DFT results

compound, symmetry, case, functional, result
Cu3SbS4, "I-43m, no. 217", -, DFT-LDA, density of states within about 0.2 eV of the Fermi level 0.182 states/eV per atom
PtPd2Fe, "Pmmm, no. 47", -, DFT (PBE), net moment 0.99 μB per atom
Mg2AuNi, "P4/mmm, no. 123", (110) in-plane biaxial strain of -0.5%, DFT (PBE), strain normal to the (110) plane 0.841 %
Pt6FeMn, "P4/mmm, no. 123", -, DFT (PBE), net moment 1.10 μB per atom